Simulation summary

[LAK on r2SCAN geometries] amorphous phase of In-Ga-Zn-O with 4:1:1 cation stoichiometry, In atom (bonded to 6 O; 3.62 Å from the defect) at an O vacancy holding two H (charge 0; as two H on metals; the missing O was bonded to 2 In, 1 Ga and 1 Zn; nearest metals Ga at 2.0 Å, In at 2.4 Å, Zn at 2.4 Å, In at 2.5 Å and In at 3.2 Å) (remark: such values missed their lab check, which had only other elements; a learned potential made the glass): quadrupole coupling C_Q of ¹¹⁵In = 63 MHz
[RPBE//r2SCAN+rVV10] fluorinated wz-ZnO(10-10), 11.9 F nm⁻², ligand transfer F* + SiCl4 → Cl* + SiFCl3, which hands Cl to a top Zn atom (originally bonded to 4 F and 1 O), 1.34 nm² cell (remark: r2SCAN+rVV10 missed its lab check on barriers; the surface is metastable, as it has a lower form): activation barrier (from the adsorbed state) = 0.84 eV, transition-state energy (relative to the separated reactants) = 1.24 eV, reverse barrier (from the adsorbed products) = 1.73 eV, overall barrier (largest rise from any state to a later one, desorption included) = 1.24 eV
[r2SCAN ΔSCF on r2SCAN+rVV10 geometries] bare tetragonal W2N(001), of the β-Mo2N type, surface W atom (bonded to 2 N; 0.4 Å below the surface's top heavy atom; one of 8 alike) (remark: its lab check passed, but had no case like this; the surface is metastable, as it has a lower form): core-level W 4f7/2 binding-energy shift (relative to the substrate's own line) = -0.22 eV, initial-state part of the W 4f7/2 shift (relative to the substrate's own line) = -0.11 eV, final-state (screening) part of the W 4f7/2 shift (relative to the substrate's own line) = -0.11 eV
[HSE06 on r2SCAN geometries] amorphous In-Zn oxide (In:Zn = 1:1), In atom (bonded to 5 O; 3.34 Å from the defect) at interstitial H (charge -1; as a hydroxyl; nearest metals In at 2.3 Å, In at 2.7 Å, Zn at 2.8 Å, In at 2.8 Å and Zn at 3.0 Å) (remark: such values missed their lab check, which had only other elements; a learned potential made the glass; it may ionize in a larger cell; metals trap two of the electrons, and in HSE06 such forms are almost never as stable as charge +1; includes a lasting rearrangement of the glass): quadrupole coupling C_Q of ¹¹⁵In = 234 MHz
[r2SCAN+rVV10] polar orthorhombic (Pca21) ZrO2 with Gd on 6.25% of the cation sites, Ce on 3.12% of the cation sites and compensating vacancies on 1.56% of the O sites, stress-free, one quasi-random Zr29Gd2CeO63 cell, single domain, axis 1 the long one and 3 along the polarization as counted from fluorite (remark: not checked against measurements): piezoelectric constant d33 = -2.6 pm/V, piezoelectric constant d31 = -0.9 pm/V, piezoelectric constant d32 = -3.7 pm/V, piezoelectric constant d15 = -1.6 pm/V, piezoelectric constant d24 = 9.5 pm/V, piezoelectric constant d33,f of a clamped film (along c) = -4.17 pm/V
[r²SCAN] amorphous In-Zn-O with In:Zn = 1:5, In atom (bonded to 6 O at 2.14 to 2.47 Å), defect-free, quenched sample 1 (remark: such values missed their lab check, which had only other elements; a learned potential made the glass): quadrupole coupling C_Q of ¹¹⁵In = 178 MHz, field-gradient asymmetry η = 0.64
[r2SCAN+rVV10] Si(100)-(2×1) slab fully Br-capped at the dimers, one Br per dimer atom, etch step (*Si)SiBr3 → *SiBr + SiBr2(g) (SiBr2 leaving; once the site has reacted with 2 HBr), 1.18 nm² cell (remark: this method missed its lab check on desorption; includes the strain of a crowded layer): reaction energy (to the separated products) = 0.55 eV, desorption energy of the gaseous product = 0.44 eV
[rev-vdW-DF2] MoF6* → MoF5* + F* on Mo(110) precovered with 5.3 NH/nm², 1.12 nm² cell (remark: this method missed its lab check on clean surfaces' barriers; the layer rearranges into a higher form than its reference, and a lower one may exist; DFT didn't follow the whole path; the saddle is mainly another motion than the bond's breaking): activation barrier from the adsorbed reactant = 0.03 eV